Computed values

Crystal; Symmetry; System; Functional; Average outward displacement of the defect's nearest neighbors [Å]; Maximum host-atom displacement Δr_max [Å]
Mg4PdBi; C2/c, #15; neutral Bi vacancy, supercell size: 24 atoms; r2SCAN meta-GGA; -0.045; 0.367